Computed values

crystal	space group	case	method	remark	result
(0001)-oriented wurtzite AlN between shorted (111)-oriented platinum electrodes	-	8 cation planes thick, fcc Pt strained to fit the film, abrupt single-domain model, with 2/3 N added for each outermost cation at its top interface, polarized away from the top interface	TASK on r2SCAN+rVV10 geometries	not checked against measurements; an electrode reconstructed	out-of-plane electric field E$_z$ inside the film (negative if antiparallel to P) -1.5 MV/cm
ruthenium aluminide	Pm$\bar{3}$m	vacancy-mediated migration of Ca, Ru-site substitutional–vacancy pair, vacancy also on the Ru site	optB86b-vdW on r2SCAN geometries	not checked against measurements; an upper bound; activation energies built on it missed their lab check	migration barrier in all three dimensions 2.16 eV; highest saddle-point energy for solute jumps, relative to the most stable solute–vacancy pair 0.84 eV
O-deficient site (V_O) with added S close to the a-ZrO$_2$/a-Al$_2$O$_3$ interface	-	0.1 Å deep in a-Al$_2$O$_3$, measured from interface 1	HISS	one site in one model; the passivant doesn't stay bonded at the defect; includes a wider rearrangement of the stack; an unsure charge correction; the same calculation in HSE06 missed its lab check	+6/+2 CTL referenced to the VBM of amorphous ZrO$_2$ 2.64 eV
N on O's site near the interface of SiO2 on the polar faces of GaN	-	2.3 Å into the amorphous SiO2 from interface 1, the Ga face, (0001), of GaN against SiO2, at a site bonded to 2 Si	r2SCAN meta-GGA	one site in one model; the same calculation in HSE06 missed its lab check	Fermi level position above the GaN VBM where the stable charge state changes between 0 and -1 1.33 eV
Ga on Si's site near the interface of pseudomorphic Si0.75Ge0.25 on Si(001)	-	2.1 Å into the Si0.75Ge0.25 from interface 1, at a site bonded to 4 Si, Fermi level at the VBM of Si0.75Ge0.25, against α-Ga and Si	HISS	one site in one model; a hybrid's energy for a metal is a doubtful reference; not checked against measurements	defect formation energy in charge state -1 0.98 eV
monoclinic hafnia	P2$_1$/c	C$_{\mathrm{O}}$–W$_{\mathrm{Hf}}$, charge -1, spin 1/2, on the O site with 4 Hf at a mean 2.20 Å, about C1 symmetry, nucleus: Hf with 6 O at 2.04 to 2.27 Å and 1 C at 2.26 Å, 3.24 Å from the atom with the most spin	DD-PBE0 on HSE06 geometries	hardly checked against measurements for such a metal; the isotropic part lacks core polarization	isotropic component of the ¹⁷⁷Hf hyperfine tensor -13.0 MHz; ¹⁷⁷Hf anisotropic hyperfine parameter b (A∥ = a + 2b) -1.06 MHz
reaction Ir(C2H4)2(acac)(g) → Ir(s) + 13/4 C2H4(g) + 2 CO(g) + 1/2 CH4(g)	-	acac: acetylacetonate	rev-vdW-DF2	this method missed its lab check, putting depositions too far uphill	reaction energy (electronic) 2.64 eV; thermodynamic driving force as ΔG of reaction at 200 °C, each gas at 1 bar -1.31 eV; thermodynamic driving force as ΔG of reaction at 300 °C, each gas at 1 bar -2.05 eV; thermodynamic driving force as ΔG of reaction at 400 °C, each gas at 1 bar -2.78 eV
hydroxylated α-Al$_2$O$_3$(0001), with 15.3 bridging OH per nm²	-	reaction O-H* + Ga(NMe2)3 → O-Ga(NMe2)2* + HNMe2 (first ligand exchange), periodic cell with a 1.37 nm² cross section	r2SCAN+rVV10	other bonds change too	zero-point contribution to the reaction energy, with reactants and products each at infinite separation 0.00 eV